When the (100) facet of Ni2ScP2 (space group I4/mmm, #139) (3.7 Å film) is calculated with mTASK, the work function φ is 3.6 eV.

We ran r2SCAN meta-GGA on In3TeSeS2 (space group P-1, #2) and found that its near-Fermi-level density of states (DOS, window half-width ≈ 0.4 eV) is 0.203 states/eV per atom and its mixing enthalpy with respect to C2/m In3Se2S2 and C2/m In3Te2S2 is 3.516 meV per atom.

When the (101) surface of WSi (space group P4/nmm) (11.0 Å film) is calculated with mBEEF, the near-Fermi-level density of states (DOS, window half-width ≈ 0.2 eV) is 0.339 states/eV per atom.

When In6YLa5 (space group C2/m, #12) is calculated with optPBE-vdW, the near-Fermi-level density of states (DOS, window half-width ≈ 0.4 eV) is 0.777 states/eV per atom.

When GaPdRhBa2 (space group P4/nmm, #129) is calculated with HSE06 hybrid DFT (remark: doubtful), the near-Fermi-level density of states (DOS, window half-width ≈ 0.2 eV) is 0.344 states/eV per atom.

We ran r2SCAN+D3(BJ) on a sheet of Sn4TiSe10 (space group C2/m, #12) (1 layer) and found that its ΔHf is -0.5 eV/atom.

When Zr6MoHfO16 (space group I222, #23) is calculated with r2SCAN meta-GGA, the crystallographic density Dx is 5.282 g/cm^3, the ⟨dNN⟩ is 2.053 Å, the length of lattice vector a is 5.657 Å, the b-axis lattice constant is 10.55 Å, the lattice parameter c is 11.36 Å and the mean Hf–neighbor distance (6 nearest neighbors) is 2.077 Å.

We ran r2SCAN meta-GGA on V8Ti3Zr (space group P3m1, #156) and found that its length of lattice vector a is 5.106 Å and its lattice parameter c is 8.044 Å.

We ran optB86b-vdW on the point defect Sb(Si) in ZnSiO3 (space group Ibam, #72) (1 in 12) (remark: doubtful: it includes the strain energy of another functional's geometry) and found that its energy of substitution is 5.4 eV.

We ran r2SCAN meta-GGA on Hf3Si (space group Pm-3n) and found that its length of lattice vector a is 5.371 Å.

We ran GGA-PBEsol on the point defect Bi(Si) (site 2 of 2) in Ir4ZrCaSi4 (space group P4/mmm, #123) (1 in 16) and found that its near-Fermi-level density of states (DOS, window half-width ≈ 0.4 eV) is 0.311 states/eV per atom.

When Be3Se2S (space group C2/m, #12) is calculated with HSE06+D3, the computed band gap Eg is 4.1 eV.

When a sheet of In3GaTeSe3 (space group Pm) (2 layers) is calculated with r2SCAN+D3(BJ), the ⟨dNN⟩ is 2.597 Å, the z_max − z_min of the atomic positions is 13.88 Å and the average layer spacing d_avg is 8.520 Å.

We ran GGA-PBEsol on a neutral Co-on-Ni antisite in MgCoNi2C (space group P4/mmm) (30-atom cell) and found that its near-Fermi-level density of states (DOS, window half-width ≈ 0.4 eV) is 0.662 states/eV per atom.

We ran GGA-PBEsol on Ca6SiGeN6 (space group R3, #146) and found that its volume per atom is 16 Å³ per atom.

When the point defect As(Sb) (3-fold site) in V3KSb5 (space group P6/mmm, #191) (1 in 15) is calculated with TM, the near-Fermi-level density of states (DOS, window half-width ≈ 0.4 eV) is 0.592 states/eV per atom.